{"formula": "O-covered Mo(110) (0.50 ML, threefold sites, 2×1)", "case": "C atom (in C3H8N; bonded to 3 H and C) of reacted Hf(NEtMe)4 (split into C9H24HfN3 (on Mo and O) and C3H8N (on Mo)), adsorbed at an areal density of 0.55/nm²", "xc": "PBEsol ΔSCF on r2SCAN+rVV10 geometries", "remark": "not checked against measurements; other products may be lower", "core-level C 1s binding-energy shift (relative to C bonded to 3 H and C in gaseous Hf(NEtMe)4, after adding the adsorbate-free surface's work function) [eV]": -0.24}
{"formula": "hydroxylated monoclinic HfO2(001), with 7.6 bridging OH per nm²", "case": "C atom (in C4HF6; bonded to 2 F and C, and to O of the surface) of reacted hexafluorobutadiene (turned into C4HF6 (with H from the slab, on Hf and O)), coverage 0.95 per nm²", "xc": "PBEsol ΔSCF on r2SCAN+rVV10 geometries", "remark": "not checked against measurements; other products may be lower", "chemical shift ΔE_b of the carbon 1s binding energy relative to carbon bonded to 2 fluorine atoms and to carbon in C4F6 vapour [eV]": 0.45}
{"formula": "Ru(0001)-p(2×2)-O (θ = 1/4, hcp sites)", "case": "C atom (bonded to H and 2 C; one of 5 alike) of intact adsorbed PhSH, adsorbed at an areal density of 0.99/nm²", "xc": "r2SCAN ΔSCF on r2SCAN+rVV10 geometries", "remark": "not checked against measurements; at best metastable, as a reacted form is lower", "core-level C 1s binding-energy shift (relative to C bonded to H and 2 C in gaseous PhSH, a mean over 5 such atoms, after adding the adsorbate-free surface's work function) [eV]": -0.68, "initial-state part of the C 1s shift (relative to C bonded to H and 2 C in gaseous PhSH, a mean over 5 such atoms, after adding the adsorbate-free surface's work function) [eV]": 1.03, "final-state (screening) part of the C 1s shift (relative to C bonded to H and 2 C in gaseous PhSH, a mean over 5 such atoms, after adding the adsorbate-free surface's work function) [eV]": -1.71}
{"formula": "bare MgO (100) substrate", "case": "C atom (bonded to 2 H, C and Ga; one of 3 alike) of intact adsorbed GaEt3, adsorbed at an areal density of 0.71/nm²", "xc": "r2SCAN ΔSCF on r2SCAN+rVV10 geometries", "remark": "not checked against measurements", "C 1s binding energy shift referenced to C bonded to 2 H, C and Ga in gaseous triethylgallium [eV]": -1.49, "ΔE_i for C 1s relative to C bonded to 2 H, C and Ga in gaseous GaEt3 [eV]": -0.49, "final-state (screening) part of the C 1s shift (relative to C bonded to 2 H, C and Ga in gaseous GaEt3) [eV]": -1.00}
{"formula": "clean Cu(111)", "case": "C atom (bonded to O and Ru, and to Cu of the surface; one of 2 alike) of intact adsorbed RuCpEt(CO)2, adsorbed at an areal density of 1.14/nm²", "xc": "r2SCAN ΔSCF on r2SCAN+rVV10 geometries", "remark": "not checked against measurements", "core-level C 1s binding-energy shift (relative to C bonded to O and Ru in gaseous RuCpEt(CO)2, after adding the adsorbate-free surface's work function) [eV]": -1.90, "initial-state part of the C 1s shift (relative to C bonded to O and Ru in gaseous RuCpEt(CO)2, after adding the adsorbate-free surface's work function) [eV]": 1.21, "final-state (screening) part of the C 1s shift (relative to C bonded to O and Ru in gaseous RuCpEt(CO)2, after adding the adsorbate-free surface's work function) [eV]": -3.11}
{"formula": "hydroxylated wurtzite ZnO(0001), with 5.6 bridging OH per nm²", "case": "C atom (in C4H10AlO; bonded to 3 H and C; one of 2 alike) of the adsorbed product of the step O-H* + AlMe2(OiPr) → O-AlMe(OiPr)* + CH4, coverage 0.92 per nm²", "xc": "HSE06 ΔSCF on r2SCAN+rVV10 geometries", "remark": "not checked against measurements; the slab has an unscreened polarization field; the product may have lower forms", "C 1s binding energy shift relative to C bonded to 3 H and C in gas-phase AlMe2(OiPr) [eV]": -1.95}
{"formula": "amorphous Al2O3 bearing 7.2 fluorine atoms per square nanometer", "case": "C atom (bonded to 2 O) of intact adsorbed CO2, adsorbed at an areal density of 0.90/nm²", "xc": "HSE06 ΔSCF on r2SCAN+rVV10 geometries", "remark": "not checked against measurements; one small patch, and a learned potential made the glass; the surface is metastable, as it has a lower form; less sure, as electrons probably drifted into a level that the hole pulls down", "C 1s binding energy shift relative to C bonded to 2 O in gas-phase CO2 [eV]": 0.88}
{"formula": "(001)-oriented anatase TiO2 after surface hydroxylation (4.7 × 10¹⁴ terminal OH groups/cm²)", "case": "C atom (in C7H11NTi; bonded to H, 2 C and Ti; one of 5 alike) of the adsorbed product of the step O-H* + O-Ti(C5H5)(NMe2)2* → (O)2Ti(C5H5)(NMe2)* + HNMe2 (earlier: TiCp(NMe2)3 binds at O-H and loses NMe2 as HNMe2), adsorbed at an areal density of 0.78/nm²", "xc": "r2SCAN ΔSCF on r2SCAN+rVV10 geometries", "remark": "not checked against measurements; the real surface's full reconstruction is left out; the product may have lower forms", "core-level C 1s binding-energy shift (relative to C bonded to H, 2 C and Ti in gaseous TiCp(NMe2)3) [eV]": 0.03, "initial-state part of the C 1s shift (relative to C bonded to H, 2 C and Ti in gaseous TiCp(NMe2)3) [eV]": 0.94, "final-state (screening) part of the C 1s shift (relative to C bonded to H, 2 C and Ti in gaseous TiCp(NMe2)3) [eV]": -0.91}
{"formula": "bare Pnma-NiSi(010) (shortest cell edge along b)", "case": "C atom (bonded to N and 3 C) of intact adsorbed tBuNH2, adsorbed at an areal density of 0.89/nm²", "xc": "PBEsol ΔSCF on r2SCAN+rVV10 geometries", "remark": "not checked against measurements; the thin slab distorts; the surface is metastable, as it has a lower form; the hole is probably overscreened in this small cell", "core-level C 1s binding-energy shift (relative to C bonded to N and 3 C in gaseous tBuNH2, after adding the adsorbate-free surface's work function) [eV]": 0.16}
{"formula": "Ge(100)-(2×1), with one H on each dimer atom", "case": "C atom (in C2H5Zn; bonded to 3 H and C) of the adsorbed product of the step Ge-H* + ZnEt2 → Ge-ZnEt* + C2H6, coverage 0.78 per nm²", "xc": "PBEsol ΔSCF on r2SCAN+rVV10 geometries", "remark": "not checked against measurements; the product may have lower forms", "C 1s chemical shift with respect to C bonded to 3 H and C in diethylzinc vapor [eV]": -1.16}
{"formula": "β-Si3N4(0001) with 6.0 NH2 and 6.0 NH per nm²", "case": "C atom (in C6H18N3Ti; bonded to 3 H and N; one of 6 alike) of the adsorbed product of the step N-H* + Ti(NMe2)4 → N-Ti(NMe2)3* + HNMe2, coverage 0.67 per nm²", "xc": "PBEsol ΔSCF on r2SCAN+rVV10 geometries", "remark": "not checked against measurements; the product may have lower forms", "C 1s core-level shift vs. C bonded to 3 H and N in gas-phase Ti(NMe2)4, averaged over 8 such atoms [eV]": -0.91}
{"formula": "amorphous SiO2 with 4.1 OH per nm²", "case": "C atom (bonded to 3 H and N; one of 8 alike) of intact adsorbed Zr(NMe2)4, coverage 0.69 per nm²", "xc": "r2SCAN ΔSCF on r2SCAN+rVV10 geometries", "remark": "not checked against measurements; one small patch, and a learned potential made the glass; the surface is metastable, as it has a lower form; at best metastable, as a reacted form is lower", "C 1s core-level binding-energy shift relative to C bonded to 3 H and N in gaseous Zr(NMe2)4, averaged over 8 such atoms [eV]": -0.17, "initial-state part of the C 1s shift (relative to C bonded to 3 H and N in gaseous Zr(NMe2)4, a mean over 8 such atoms) [eV]": 0.53, "relaxation (final-state) contribution to the C 1s core-level shift relative to C bonded to 3 H and N in gaseous Zr[N(CH3)2]4, mean over 8 such atoms [eV]": -0.70}
{"formula": "clean C54 TiSi2(001) surface", "case": "C atom (in C3H8N; bonded to 3 H and N) of reacted Ti(NEtMe)4 (split into C9H24N3Ti (on Si and Ti) and C3H8N (on Ti)), adsorbed at an areal density of 0.64/nm²", "xc": "PBEsol ΔSCF on r2SCAN+rVV10 geometries", "remark": "not checked against measurements; the thin slab distorts; the surface is metastable, as it has a lower form; other products may be lower", "core-level C 1s binding-energy shift (relative to C bonded to 3 H and N in gaseous Ti(NEtMe)4, a mean over 4 such atoms, after adding the adsorbate-free surface's work function) [eV]": -1.62}
{"formula": "clean W(110)", "case": "C atom (bonded to H and 2 C, and to 2 W of the surface; one of 3 alike) of intact adsorbed (benzene)(1,3-cyclohexadiene)ruthenium, adsorbed at an areal density of 0.88/nm²", "xc": "r2SCAN ΔSCF on r2SCAN+rVV10 geometries", "remark": "not checked against measurements; partly dissociated, with a bond stretched by over 18%", "core-level C 1s binding-energy shift (relative to C bonded to H, 2 C and Ru in gaseous Ru(C6H6)(chd), a weighted mean over 8 such atoms, after adding the adsorbate-free surface's work function) [eV]": -0.49, "initial-state part of the C 1s shift (relative to C bonded to H, 2 C and Ru in gaseous Ru(C6H6)(chd), a weighted mean over 8 such atoms, after adding the adsorbate-free surface's work function) [eV]": 1.98, "final-state (screening) part of the C 1s shift (relative to C bonded to H, 2 C and Ru in gaseous Ru(C6H6)(chd), a weighted mean over 8 such atoms, after adding the adsorbate-free surface's work function) [eV]": -2.47}
{"formula": "monolayer-H-terminated diamond(111) (one H per top C)", "case": "C atom (in C6H18HfN3; bonded to 3 H and N; one of 6 alike) of the adsorbed product of the step C-H* + Hf(NMe2)4 → C-Hf(NMe2)3* + HNMe2, adsorbed at an areal density of 1.14/nm²", "xc": "r2SCAN ΔSCF on r2SCAN+rVV10 geometries", "remark": "not checked against measurements; the product may have lower forms", "core-level shift of C 1s, referenced to C bonded to 3 H and N in isolated Hf(NMe2)4, mean of 8 such atoms [eV]": -0.61, "initial-state term of the C 1s BE shift, ref. C bonded to 3 H and N in gaseous Hf(NMe2)4 (average of 8 such atoms) [eV]": 0.47, "final-state effect on the carbon 1s binding-energy shift relative to carbon bonded to 3 H and N in gas-phase Hf(NMe2)4, averaged over 8 such sites [eV]": -1.08}
{"formula": "4H-SiC", "case": "C self-interstitial adjacent to O in an interstitial position, 4H polytype, charge -2, on the C site with 4 Si at 1.88 to 1.90 Å, atom: C with 1 O at 1.44 Å, 1 C at 1.47 Å and 2 Si at 1.74 to 1.88 Å, part of the defect", "xc": "HSE06 ΔSCF on r2SCAN geometries", "remark": "such values missed their lab check", "ΔE_B(C 1s) relative to the perfect-crystal C site average [eV]": -0.13}